Task: estimate the r2SCAN result for AgPt₄Sr₂Si₃ in P4̄m2, no. 115.
Answer: resistivity–mean free path product along the worst axis 29.7 ×10⁻¹⁶ Ω m²

Q: What does r2SCAN+rVV10 shifted to the HSE06 gap give for GaInSe₃ in P6₁, no. 169?
A: The n_∞ is 2.63, the high-frequency dielectric constant is 6.92, the refractive index at a wavelength of 589 nm is 2.88, the static electronic birefringence is 0.055, the birefringence at 589 nm is 0.082 and the photon energy at which the direct absorption coefficient reaches 1 μm⁻¹ is 2.44 eV.